Computed values

Formula, Symmetry, Case, Method, Result
Ba3ZnB5O10(PO4), Pmn2_1, -, r²SCAN, elastic shear modulus 43 GPa; Young's modulus 109 GPa
CuAlGeSe4, I-4, "neutral V_Se, Se-rich", B3LYP, E_f 1.95 eV